Computed values

crystal  system  functional  remark  O-H stretching frequency in the harmonic approximation [cm-1]  O-H bond length [Å]  Bader charge of the hydrogen atom [e]
low-density amorphous InGaZnO4 (mass density 4.75 g/cm³) containing an H_i defect  +1 charge, hydroxyl H on an O linked to In at 2.18, 2.20 Å, next O at 2.62 Å from H  r2SCAN meta-GGA  a learned potential made the glass; this method's wavenumbers just missed their lab check  3700  0.970  0.58